DFT results

Formula, Case, Theory, Remark, Infrared band strength per cell for out-of-plane polarisation [km/mol]
amorphous SiO₂ surface with 4.1 OH groups per nm², "band of the bend of OH bonded to Si (one mode per cell) at the reacting site after the step O-H* + SiPh(OMe)3 → O-SiPh(OMe)2* + MeOH, supercell cross-section 1.5 nm²", DFT-PBEsol, "not checked against measurements; one small patch, and a learned potential made the glass; the product may have lower forms", 32
otherwise H-covered Si(001)-2×1, "band of the rock of GeH3 bonded to Si (mixed with the motion of the slab's own bonds; 4 modes per cell) at the reacting site after the step Ge2H6(g) → GeH3* + GeH3* (at the two atoms of one dimer (bare Si and bare Si)), 2.4 nm² cell", DFT-PBEsol, not checked against measurements; the product may have lower forms, 0.6